Computed values

## MoCr4Nb2Ta (Pmmm, No. 47)
HSE06 hybrid DFT results
bulk elastic modulus: 228 GPa

## GaCoRuNb (F-43m, No. 216)
DFT-LDA results
net spin moment: 0.17 μB per atom